Calculated properties

We ran HSE on Cu on Hf's site in HfZrO4 (Pc) (net spin 3 μB at charge 0 and 2 μB at charge -1) (remark: the same atoms are lower as another defect; the spin is unsure; such energies were too low in their lab check) and found that its vertical photoluminescence energy for electron capture at charge 0 is 3.41 eV.